Calculated properties

Formula & Space group & Theory & Distance to the next valence band [eV] \\
\hline
RbKSeS & P3m1 & r²SCAN+rVV10 & 0.00 \\
C9H6AuClN3PS3 & P-1 & r²SCAN+rVV10 & 0.00 \\
RbTl₂YCl₆ & R3 & r²SCAN+rVV10 & 0.16 \\
Pb₆MoO₆(BO₃)₂ & Cmcm & r²SCAN+rVV10 & 0.40 \\
B2 RbCl & - & r²SCAN+rVV10 & 0.00 \\
Ag₂Hf(BO₃)₂ & C2/m & DFT-r2SCAN & 0.05 \\
Sr₁₀Mg₅W₃Mo₂O₃₀ & I4/m & DFT-r2SCAN & 0.00 \\
Na2CaGe6O14 & C2 & DFT-r2SCAN & 0.01 \\
Na₂LiInF₆ & P2₁/c & DFT-r2SCAN & 0.00 \\
Ag3TiF7 & R3m & DFT-r2SCAN & 0.00 \\
YVCo₂Sb₂ & Pmn2₁ & DFT-r2SCAN & 0.00 \\
RbAgZnTe₂ & Cmme & r²SCAN+rVV10 & 0.22 \\
Ge₂ClF₄ & P1 & DFT-r2SCAN & 0.12 \\
Li2SrCaBr6 & R3 & r²SCAN+rVV10 & 0.01 \\
Pb4SeBr6 & Imm2 & r²SCAN+rVV10 & 0.00 \\
AgGaGe₂Se₆ & Cc & r²SCAN+rVV10 & 0.00 \\